Computed values

Hf2Zn2Ga (Cmmm), (100) surface, 10.5 Å film / r2SCAN / average nearest-neighbor distance ⟨dNN⟩: 2.665 Å / distance between the top and bottom atomic planes of the slab: 8.803 Å / shortest interatomic contact: 2.481 Å
La2Pd6Zn (P-3m1, No. 164), (10-11) face, slab thickness = 7.6 Å / r2SCAN / average nearest-neighbor distance ⟨dNN⟩: 2.619 Å / distance between the top and bottom atomic planes of the slab: 6.621 Å / shortest interatomic contact: 2.478 Å